Simulation summary

At the DFT-r2SCAN level, CsPt8Si8 (#88) shows a density of 9.78 g/cm³, an energy above competing phases of 32 meV/atom, a cohesive energy of 5.56 eV/atom and a states at Fermi level of 0.18 per eV per atom.
At the DFT-HSE06 level, FeAl3O6 (#146) shows a calculated least direct gap of 4.05 eV, a density of 4.36 g/cm³ and an energy above competing phases of 30 meV/atom.